{"formula": "TiSnSSe3", "case": "neutral sulfur vacancy (V(S)) (3-fold site) in a sheet, simulation box of 36 atoms", "xc": "HSE", "remark": "doubtful", "average DOS within approximately ±0.4 eV of the Fermi level [states/eV per atom]": 0.116}
{"formula": "SrTa2Nb2O6", "sg": "P4/mmm, No. 123", "xc": "GGA-PBEsol", "average DOS within approximately ±0.4 eV of the Fermi level [states/eV per atom]": 0.256}
{"formula": "HfZrCN", "sg": "P3m1, No. 156", "case": "(11-20) surface plane, slab thickness = 4.8 Å", "xc": "r²SCAN", "surface energy [J/m^2]": 2.98}
{"formula": "NbSn3S8", "sg": "P2/m, No. 10", "case": "two-dimensional structure, thickness 1 layer", "xc": "rVV10", "formation enthalpy [eV/atom]": -0.54}
{"formula": "SrMgAu2Zn2", "sg": "P-3m1, No. 164", "case": "(11-20) surface plane, slab thickness = 9.0 Å", "xc": "GGA-PBEsol", "surface energy [J/m^2]": 0.99}
{"formula": "BaLa2O4", "sg": "Fd-3m, No. 227", "xc": "r²SCAN", "length of lattice vector a [Å]": 10.49}
{"formula": "ordered Hf0.5Zr0.5Ge", "sg": "Pmc21, No. 26", "case": "(110) surface plane, slab thickness = 9.4 Å", "xc": "r²SCAN", "surface energy [J/m^2]": 1.81}
{"formula": "Ba6Hf3ZrO14", "sg": "Amm2", "xc": "MACE-MPA-0 (machine-learned potential)", "Hill-averaged shear modulus GH [GPa]": 67.00, "polycrystalline Young's modulus (Hill) [GPa]": 170.5, "highest Γ-point phonon frequency of the simulation cell [1/cm]": 745.9, "ΔE_mix vs. I4/mmm Ba3Hf2O7 and I4/mmm Ba3Zr2O7 [meV/atom]": 0.473, "polycrystalline Poisson's ratio ν (Hill average)": 0.273, "longitudinal wave speed cL in a polycrystal [km/s]": 5.495}
{"formula": "CaBi2ZrO6", "sg": "R3", "case": "neutral Ca interstitial, 30-atom cell, from the pure elements", "xc": "SevenNet-l3i5 (machine-learned potential)", "defect formation energy [eV]": 0.38}
{"formula": "ZrHgS2", "sg": "R-3m, No. 166", "case": "(11-20) surface plane, slab thickness = 7.2 Å", "xc": "HSE", "avg. NN distance rNN [Å]": 2.699, "film thickness measured between the outermost atomic centers [Å]": 5.925, "shortest interatomic distance d_min [Å]": 2.392}
{"formula": "V2W6CN7", "sg": "P3m1, No. 156", "xc": "GGA-PBEsol", "average DOS within approximately ±0.4 eV of the Fermi level [states/eV per atom]": 0.431, "Hill-averaged shear modulus GH [GPa]": 223.4, "polycrystalline Young's modulus (Hill) [GPa]": 563.0, "elastic modulus C11 [GPa]": 709.3, "elastic modulus C12 [GPa]": 197.9, "elastic modulus C13 [GPa]": 224.0}
{"formula": "Fe2IrRh6", "sg": "C2/m", "case": "(001) surface, 12.9 Å film", "xc": "r²SCAN", "magnetic moment [μB per atom]": 0.87}
{"formula": "TiCo2P2", "sg": "P-3m1, No. 164", "case": "(11-20) surface plane, slab thickness = 7.2 Å", "xc": "PET-OMat-S (machine-learned potential)", "surface energy [J/m^2]": 1.82}
{"formula": "RuRh4Pt4", "case": "film, in (100) orientation,, roughly 8 angstroms thick, using the ordered phase's crystallographic axes, outermost platinum atoms replaced by palladium", "xc": "HSE", "calculated Eg [eV]": 0.00}
{"formula": "ordered MgBr0.5I1.5", "sg": "Pm, No. 6", "case": "two-dimensional structure, 2 layers thick", "xc": "TASK", "directional harmonic mean hole mass ⟨1/mh*⟩⁻¹ [mₑ]": 0.558}
{"formula": "FePt2Ni6", "sg": "C2/m, No. 12", "xc": "SevenNet-0 (machine-learned potential)", "lowest zone-center optical phonon frequency (negative if imaginary) [1/cm]": 76.42}